DFT results

RPBE + harmonic transition-state theory on rescaled r²SCAN geometries and vibrations gives migration of the N interstitial in Al$_2$Cu in I4/mcm, no. 140 (fastest direction: [001], at 1 bar NH$_3$ and 1 bar H$_2$, dilute limit, compound formation neglected) (remark: not checked against measurements; beyond the dilute limit, so only a formal value) a log10 permeability in atoms/(m·s) at 100 °C of 7.5, a log10 permeability in atoms/(m·s) at 400 °C of 14.7 and a log10 permeability in atoms/(m·s) at 800 °C of 18.3.

ωB97M-V//ωB97X-D3(BJ) predicts that the gas-phase dissociation InHBr → InH + Br (remark: not checked against measurements) has a BDE at 0 K of 2.14 eV.

HSE06 hybrid DFT gives interstitial H in amorphous In-Ga-Zn oxide (In:Ga:Zn = 2:2:1) (mean over 4 sites with 2 In + 1 Zn around the hydroxyl's O) (remark: a learned potential made the glass; not checked against measurements) a lowest single-hop barrier for proton transfer to another O, charge +1 of 0.83 eV.

ωB97M-V/SMD//B3LYP-D4 predicts that the aqueous cleavage of the Si-O bond of Si(CH(CH3)2)(OH)2-OSiH3 (a cluster model of a low-k film or a silane's monolayer) by HF2⁻ (3 additional explicit water molecules, 1 M etchant, associative mechanism) (remark: this method missed its lab check; the change with temperature is unreliable) has a Gibbs free energy barrier at 80 °C (largest rise from the reactants or any preceding minimum) of 74.5 kJ mol⁻¹ and a log10 of the pseudo-first-order Eyring rate constant per bond in s⁻¹ at 80 °C and 1 mol/L etchant of 1.9.

r²SCAN+rVV10 predicts that one CH4 molecule in amorphous phase of SiO$_2$ (static geometry at the minimum-energy site of one simulation cell, centre 3.38 Å from the closest atom of the guest-free glass, closest contact H···O = 2.82 Å) (remark: a learned potential made the glass) has a QTAIM charge of the molecule of 0.01 e, a length of the molecule's longest bond of 1.092 Å, a maximum displacement magnitude among the glass matrix atoms of 0.04 Å and a distortion energy of the glass matrix of 0.00 eV.

transition-state theory on r²SCAN+rVV10 predicts that the reaction SiH2I2(g) → SiH2I* + I* (dissociative adsorption) at two bonded surface atoms (bare Ge and bare Ge) on otherwise H-saturated Ge(110) (1.36 nm² slab cell) (remark: this method missed its lab check on barriers) has a decadic logarithm of the rate per available site in 1/s, from the gas phase over the barrier, at 1 Torr and 300 °C of 3.1, a decadic logarithm of the rate per available site in 1/s, from the gas phase over the barrier, at 1 Torr and 400 °C of 2.6, a decadic logarithm of the rate per available site in 1/s, from the gas phase over the barrier, at 1 Torr and 500 °C of 2.3, a log k (base 10, s⁻¹) referenced to the adsorbed state, T = 300 °C of 10.8, a log k (base 10, s⁻¹) referenced to the adsorbed state, T = 400 °C of 10.9 and a log k (base 10, s⁻¹) referenced to the adsorbed state, T = 500 °C of 11.1.

r²SCAN with HSE06 band edges predicts that Co at the Al position (Co$_{Al}$) in Al$_7$InN$_8$ in Cm, no. 8 (alloy with ordered site occupancy, 4b crystallographic site with 4 adjacent nitrogen atoms, 1.89 Å away on average) (remark: less sure for a partly filled d or f shell; the host's gap may be too narrow; this method missed its lab check) has a trap level E$_t$ − E$_v$ (2+/+) of 0.50 eV, a trap depth E$_c$ − E$_t$ (2+/+) of 4.03 eV, a trap level E$_t$ − E$_v$ (+/0) of 1.05 eV, a trap depth E$_c$ − E$_t$ (+/0) of 3.48 eV, a trap level E$_t$ − E$_v$ (0/-) of 2.48 eV and a trap depth E$_c$ − E$_t$ (0/-) of 2.06 eV.

ωB97M-V//PBE0-D3(BJ) in PySCF gives the gas-phase reaction Ga(NHMe)3 → GaH(NHMe)2 + HN=CH2 (remark: not checked against measurements) a one-step activation enthalpy at 298 K of 193.8 kJ mol⁻¹.

ωB97X-D3(BJ) gives gaseous ZrCl4(NCMe)⁺ (doublet, cation of: (acetonitrile)tetrachlorozirconium) a vibrational zero-point energy of 1.424 eV.

HISS predicts that O-deficient site (V_O) with added H close to the a-Al$_2$O$_3$/a-SiO$_2$ interface (a-Al$_2$O$_3$ side of interface 1, d = 0.6 Å) (remark: one site in one model; a lower structure may be missing; the passivant doesn't stay bonded at the defect; its depth differs with its charge; not checked against measurements) has an energy required to remove the H atom to a free neutral atom at fixed defect charge +2 of 0.50 eV.

ωB97M-V//ωB97X-D3(BJ) predicts that gaseous InMe2(NiPr2) (name: (diisopropylamido)dimethylindium) has an In 5p character of the excess-electron orbital in the relaxed anion of 43 %, an In 5s character of the excess-electron orbital in the relaxed anion of 21 %, a C 2p character of the excess-electron orbital in the relaxed anion of 11 %, a N 2p character of the excess-electron orbital in the relaxed anion of 8 %, a H 1s character of the excess-electron orbital in the relaxed anion of 4 % and a proportion of the additional electron's orbital in the relaxed negative ion not described by the free atoms' occupied shells of 9 %.

HSE06 hybrid DFT predicts that interstitial Au in alpha-Al2O3 in R-3c (net spin 0 μB at charge +3 and 1 μB at charge +2, in a metastable form at charge +2) (remark: the same atoms are lower as another defect) has a trap level E$_t$ − E$_v$ (3+/2+) of 2.05 eV and a trap depth E$_c$ − E$_t$ (3+/2+) of 6.06 eV.